Ni vacancy (V_Ni) in amorphous Ni50Zr50 (averaged over the different sites) was studied in PBEsol on r²SCAN geometries (remark: not checked against measurements; a learned potential made the glass; only 2 sites gave a value; sites were chosen for an easy hop of the host's atom), where its barrier for a neighbouring Ni atom to hop in equals 0.41 eV.